[r²SCAN] KMgBi (space group P4/nmm), (100) facet, slab thickness = 7.3 Å: electron affinity = 2.97 eV
[PET-OMat-S+D3(BJ) (machine-learned potential)] perovskite caesium cadmium fluoride, neutral vacant cadmium site (Va_Cd), 40-atom simulation cell, with respect to the elemental phases: formation energy = 6.78 eV